Computed values

crystal, symmetry, system, method, remark, result, measured
Au3 Cr1, "I4/mmm, #139", -, SevenNet-l3i5 (machine-learned potential), -, "single-crystal elastic constant C44 23.72 GPa; polycrystalline Poisson's ratio ν (Hill average) 0.431; longitudinal wave velocity of the polycrystalline aggregate 3.031 km s⁻¹; speed of sound (shear waves, polycrystal) 1.057 km s⁻¹; θD from the mean sound velocity 137.8 K", -
Sb3 Sc2 Y1, "I4/mmm, #139", -, PET-OMAD-S (machine-learned potential), -, "single-crystal elastic constant C44 21.87 GPa; polycrystalline Poisson's ratio ν (Hill average) 0.273; longitudinal wave velocity of the polycrystalline aggregate 4.451 km s⁻¹; speed of sound (shear waves, polycrystal) 2.489 km s⁻¹; θD from the mean sound velocity 278.8 K", -
Ti2Sn, P63/mmc, -, r2SCAN, -, "single-crystal elastic constant C44 56.97 GPa; polycrystalline Poisson's ratio ν (Hill average) 0.269; longitudinal wave velocity of the polycrystalline aggregate 5.699 km s⁻¹; speed of sound (shear waves, polycrystal) 3.203 km s⁻¹; θD from the mean sound velocity 403.8 K", -
Nb10Sn7, P-31m, -, PET-OMat-S (machine-learned potential), -, "single-crystal elastic constant C44 52.66 GPa; polycrystalline Poisson's ratio ν (Hill average) 0.316; longitudinal wave velocity of the polycrystalline aggregate 5.109 km s⁻¹; speed of sound (shear waves, polycrystal) 2.652 km s⁻¹; θD from the mean sound velocity 325.9 K", -
Al1 In5 P4 Sb2, "P3m1, #156", on the lattice of In5AlAs4Sb2, r2SCAN, -, "single-crystal elastic constant C44 25.24 GPa; polycrystalline Poisson's ratio ν (Hill average) 0.234; longitudinal wave velocity of the polycrystalline aggregate 4.213 km s⁻¹; speed of sound (shear waves, polycrystal) 2.484 km s⁻¹; θD from the mean sound velocity 264.7 K", -
Cu2 Se4 Sn1 Sr1, "I-42m, #121", -, PET-MAD-S 1.6 (machine-learned potential), -, "single-crystal elastic constant C44 11.42 GPa; polycrystalline Poisson's ratio ν (Hill average) 0.419; longitudinal wave velocity of the polycrystalline aggregate 2.789 km s⁻¹; speed of sound (shear waves, polycrystal) 1.040 km s⁻¹; θD from the mean sound velocity 119.6 K", -
Cd3 Hg2 S1 Se4, "R3m, #160", -, MACE-MPA-0 (machine-learned potential), -, "single-crystal elastic constant C44 11.12 GPa; polycrystalline Poisson's ratio ν (Hill average) 0.357; longitudinal wave velocity of the polycrystalline aggregate 3.067 km s⁻¹; speed of sound (shear waves, polycrystal) 1.448 km s⁻¹; θD from the mean sound velocity 156.5 K", -
Ca2 Cl6 Mn1, "R-3, #148", -, rev-vdW-DF2, -, single-crystal elastic constant C44 5.94 GPa; highest spin magnetic moment among all atomic sites 4.430 μ_B; polycrystalline Poisson's ratio ν (Hill average) 0.270, -
YNi4Ga2Al, R-3m, -, SevenNet-0 (machine-learned potential), -, "single-crystal elastic constant C44 25.47 GPa; polycrystalline Poisson's ratio ν (Hill average) 0.393; longitudinal wave velocity of the polycrystalline aggregate 4.628 km s⁻¹; speed of sound (shear waves, polycrystal) 1.943 km s⁻¹; θD from the mean sound velocity 267.9 K", -
Na2HI, P4/mmm, -, PET-MAD-S 1.6+D3(BJ) (machine-learned potential), -, "single-crystal elastic constant C44 7.36 GPa; polycrystalline Poisson's ratio ν (Hill average) 0.253; longitudinal wave velocity of the polycrystalline aggregate 3.681 km s⁻¹; speed of sound (shear waves, polycrystal) 2.117 km s⁻¹; θD from the mean sound velocity 234.4 K", -
Al1 Co2 Cu2 Ga1 Ti2, "P-4m2, #115", -, SevenNet-l3i5 (machine-learned potential), doubtful: it relaxed to a cell whose proportions differ from the given one's by over 8%, "single-crystal elastic constant C44 62.86 GPa; polycrystalline Poisson's ratio ν (Hill average) 0.405; longitudinal wave velocity of the polycrystalline aggregate 5.160 km s⁻¹; speed of sound (shear waves, polycrystal) 2.062 km s⁻¹; θD from the mean sound velocity 296.8 K", -
Fe7 Ru1, "Fm-3m, #225", -, PBEsol, -, single-crystal elastic constant C44 233.1 GPa; highest spin magnetic moment among all atomic sites 1.815 μ_B; polycrystalline Poisson's ratio ν (Hill average) 0.301, -
As4 Ge1 In2 Zn1, "I-42m, #121", -, PBEsol, -, "single-crystal elastic constant C44 40.88 GPa; polycrystalline Poisson's ratio ν (Hill average) 0.284; longitudinal wave velocity of the polycrystalline aggregate 4.308 km s⁻¹; speed of sound (shear waves, polycrystal) 2.367 km s⁻¹; θD from the mean sound velocity 267.7 K", -
MnSi, Pm-3m, -, LDA, -, "single-crystal elastic constant C44 142.2 GPa; polycrystalline Poisson's ratio ν (Hill average) 0.295; longitudinal wave velocity of the polycrystalline aggregate 7.886 km s⁻¹; speed of sound (shear waves, polycrystal) 4.255 km s⁻¹; θD from the mean sound velocity 647.7 K", "MnSi (phase not stated): Debye temperature 660 K (from elastic constants, calculated from measured elastic constants)"
B2 Fe2 Pd1, "P4/mbm, #127", -, SevenNet-0 (machine-learned potential), doubtful: it relaxed to a cell whose proportions differ from the given one's by over 8%, "single-crystal elastic constant C44 76.54 GPa; polycrystalline Poisson's ratio ν (Hill average) 0.395; longitudinal wave velocity of the polycrystalline aggregate 5.594 km s⁻¹; speed of sound (shear waves, polycrystal) 2.332 km s⁻¹; θD from the mean sound velocity 365.6 K", -
silicon(IV) selenide, "P-3m1, #164", on the lattice of SiS2, optB88-vdW, -, single-crystal elastic constant C44 21.61 GPa; polycrystalline Poisson's ratio ν (Hill average) 0.300, -